C (space group Fd-3m), interstitial Fe, charge -1, 1 unpaired electron, no free-carrier scattering, 1e20 defects/cm³ by PBEsol (partly with r²SCAN force constants) + T-matrix and Boltzmann transport (remark: the same calculation in r2SCAN missed its lab check on dopants that give free carriers; leaves out scattering by the defect's spin or reorientation; rough, as its spin state depends on the k-points; sensitive to a small gap between the defect's levels) -> average rate of phonon scattering by defects at 4 THz 39 ns⁻¹, average rate of phonon scattering by defects at 6 THz 120 ns⁻¹, average rate of phonon scattering by defects at 8 THz 220 ns⁻¹, average rate of phonon scattering by defects at 12 THz 320 ns⁻¹, average rate of phonon scattering by defects at 16 THz 250 ns⁻¹, average rate of phonon scattering by defects at 24 THz 210 ns⁻¹